Calculated properties

When Y3MnTe (space group P2_1/m, #11) is calculated with r2SCAN+rVV10, the bulk modulus B0 is 57 GPa. When CsNa4Br5 (space group C2/m, #12) is calculated with r2SCAN+rVV10, the hole effective mass along the b axis is 2.7 mₑ, the hole eff. mass (11° from c) is 5.5 mₑ and the hole effective mass at 11° from the normal to the bc plane is 6.3 mₑ. When Ba11(CN2)2N6 (space group P4_2/mnm, #136) is calculated with r2SCAN meta-GGA, the average Bader volume per Ba atom is 28.6 Å³, the average Bader volume per C atom is 7.4 Å³ and the average Bader volume per N atom is 21.3 Å³. We ran r2SCAN+rVV10 on Ca2La3Bi3 (space group P6_3/mcm, #193) and found that its density of states at the Fermi level is 0.36 per eV per atom.